Simulation summary

O vacancy with 2 N in place of 2 O beside it near the interface of amorphous SiO2 on amorphous InGaZnO4, in the amorphous InGaZnO4, 1.3 Å away from interface 1 by DFT-r2SCAN (remark: one site in one model; shallow levels aren't counted; the defect moves or rebonds away from this site; includes a wider rearrangement of the stack; a more oxidized form may be more stable) -> equilibrium charge state for EF = E_VBM of a-InGaZnO4 6 e
an O vacancy with 2 N in place of 2 O beside it near the interface of amorphous Al2O3 on amorphous InGaZnO4, 2.4 Å into the amorphous InGaZnO4 from interface 1 by DFT-HSE06 (remark: one site in one model; shallow levels aren't counted; involves a charge at which two N have bonded as N2 or its anion; a nearby site is lower; a lower state of another sort isn't counted; the defect moves or rebonds away from this site; includes a wider rearrangement of the stack) -> equilibrium charge state for EF = E_VBM of a-InGaZnO4 6 e
oxygen vacancy with incorporated chlorine near the interface between amorphous HfO2 and the amorphous InGaZnO4 beneath it, in the amorphous HfO2, 5.7 Å away from interface 1 by DFT-HSE06 (remark: one site in one model; shallow levels aren't counted; the passivant doesn't stay bonded at the defect; includes a wider rearrangement of the stack; its depth differs with its charge) -> equilibrium charge state for EF = E_VBM of a-InGaZnO4 3 e, stable charge state with the Fermi level at the conduction band minimum of a-InGaZnO4 1 e